Calculated properties

La4Se3SAt4 [Cm] was studied in HSE06+D3(BJ), where its CBM effective mass equals 1.07 mₑ.
CdCuZn2 [P4/mmm] was studied in DFT (PBEsol), where its N(E) within ~0.2 eV of EF equals 0.197 states/eV per atom, its Hill shear modulus equals 25.07 GPa, its polycrystalline Young's modulus (Hill) equals 69.18 GPa, its elastic stiffness coefficient c11 equals 115.1 GPa, its elastic stiffness coefficient c12 equals 96.66 GPa and its elastic stiffness coefficient c13 equals 89.15 GPa.
Within r2SCAN meta-GGA, Cs3KLi2P2 [Pm] is found to have a mean Li-site bond distance (CN = 2) of 2.398 Å.
Within DFT (PBEsol), BeAg2SiS4 [I-42m] is found to have a CBM effective mass of 0.25 mₑ.
K2Mg3PbP4 [C222] was studied in PET-OMat-S (machine-learned potential), where its formation energy per atom equals -0.42 eV atom⁻¹.
Within DFT (PBEsol), Ta2CoAl3 [R-3m] (at 5 GPa) is found to have a N(E) within ~0.2 eV of EF of 0.765 states/eV per atom, a directionally averaged bare plasma frequency of 3.692 eV, an in-plane Drude plasma frequency of 3.639 eV, an orientation-averaged ρλ product of 12.32 10⁻¹⁶ Ω m², a bulk resistivity × MFP, basal plane of 12.99 10⁻¹⁶ Ω m² and a (ρλ)_c of 11.16 10⁻¹⁶ Ω m².
Within r2SCAN+SOC, La2Cr2O3Te2 [I4/mmm] (remark: not the ground state) is found to have a N(E) within ~0.2 eV of EF of 0.292 states/eV per atom, a highest spin magnetic moment among all atomic sites of 3.730 Bohr magnetons and a maximum absolute local orbital moment of 0.009 Bohr magnetons.
YPd2Ge2 [I4/mmm] (+0.5% uniaxial strain along [100]) was studied in r2SCAN meta-GGA (remark: without LO-TO splitting), where its ω_max(Γ) equals 260 1/cm.